Calculated properties

monoclinic Ru-Co-Ni compound Ru2CoNi2 (space group C2/m, no. 12) was studied in PBEsol, where its avg. distance from Ni to its 12 NNs equals 2.552 Å.